Computed values

When gold at the silicon position (Au_Si) in rhodium monosilicide (RhSi) in Pnma, No. 62 is calculated with r²SCAN, the q_Bader(Au) is -0.49 e, the local magnetic moment on Au is 0 μB, the relaxation volume is 7.7 Å^3, the d_min(Au-Si) is 2.56 angstrom and the d_min(Au-Rh) is 2.61 angstrom.
When an extra Au atom in organosilicate glass (SiCOH) with CH2 as a quarter of its bridges (charge +2, mean over cells' lowest sites) is calculated with r²SCAN (remark: the glass is a bond-switching model; charge or spin leaves the guest in some cells), the QTAIM charge of Au is 0.42 e and the M_tot is 1 μB.
We ran r²SCAN on an interstitial Au atom in amorphous hydrogenated silicon carbonitride, a-SiCN:H, containing 39 at.% H (for q = +1, averaged over cells with only the lowest-energy site of each counted) (remark: the glass is a bond-switching model) and found that its QTAIM charge of Au is -0.01 e and its M_tot is 0.0 μB.
We ran r²SCAN on Au on Ti's site in TiTaN2 in I41/amd (an ordered alloy) and found that its q_Bader(Au) is 0.28 e, its local magnetic moment on Au is 0 μB, its relaxation volume is 9.3 Å^3 and its d_min(Au-N) is 2.11 angstrom.
We ran r²SCAN on an additional gold atom in the amorphous Al2O3 matrix (for q = +2, averaged over cells with only the lowest-energy site of each counted) (remark: a learned potential made the glass) and found that its QTAIM charge of Au is 0.80 e and its M_tot is 1 μB.
We ran r²SCAN on amorphous Ta4N with one Ta atom replaced by Au (site-averaged) (remark: a learned potential made the glass) and found that its QTAIM charge of Au is -1.28 e, its Bader atomic volume of Au is 21.8 Å^3, its Au magnetic moment is 0 μB and its separation of the gold atom from its closest neighbor is 2.50 angstrom.